formula & space group & case & theory & computed band gap [eV] \\
\hline
L12 VIr3 & - & - & HSE & 0.00 \\
SrRuSi2 & P21/m & - & HSE & 0.00 \\
TiTaO4 (001) & P21/c & 10.1 Å thick film & r²SCAN & 0.44 \\
HfZrBi & Pnma & - & HISS+SOC & 0.00 \\
Cs2MgCl4 & I4/mmm & (001) surface, 8.4 Å film & N12-SX & 5.55 \\
ZnVO3 (001) & P-1 & 19.9 Å thick film & HSE & 2.95 \\
Sc7Co2Se2 & Imm2 & (010) surface, 13.8 Å film & HSE & 0.00 \\
Zr2Ni3Sn2 (11-20) & R3m & 10.9 Å thick film & r2SCAN+rVV10 & 0.00 \\